| compound | case | theory | remark | activation energy Ea for diffusion of the defect with charge +2 between 100 and 400 °C [eV] | log10 of the Arrhenius prefactor of the diffusivity in cm²/s for charge +2 between 100 and 400 °C |
|---|---|---|---|---|---|
| missing oxygen atom in the amorphous InGaZnO4 network | number of atoms: 168, sample index: 6 | r2SCAN + transition-state theory | a learned potential made the glass; not checked against measurements | 1.25 | -1.7 |